Calculated properties

| formula | space group | system | method | remark | DOS near EF (about ±0.4 eV) [states/eV per atom] |
|---|---|---|---|---|---|
| hexagonal W3Cr2N5 | P-6m2 | vanadium atom occupying a W lattice site (site 2 of 2), 1 in 12 | BEEF-vdW | - | 0.752 |
| cubic SrCaGa4 | F-43m | neutral antisite Sr on the Ca sublattice (SrCa), 48-atom cell | DFT (r2SCAN) | doubtful | 0.498 |
| orthorhombic Y4Pd3Cu | Pmm2 | neutral antisite Pd on the Cu sublattice (PdCu), 32-atom cell | HSE12s | - | 0.570 |
| monoclinic Pd2Ag5 | C2/m | neutral antisite Pd on the Ag sublattice (PdAg) (site 1 of 3), 28-atom cell | optB88-vdW | - | 0.289 |
| tetragonal VCo4Al5 | P4/mmm | neutral Co-site vacancy (v_Co) (site 2 of 2), 40-atom cell | hybrid DFT (HSE06) | - | 0.281 |
| TiPtPd | Pnma | - | hybrid DFT (HSE06) | - | 0.425 |
| tetragonal LaYAgZn | P4mm | - | SOGGA | - | 0.944 |
| NbWS2Se2 | Cm | - | DFT (LDA) | - | 0.446 |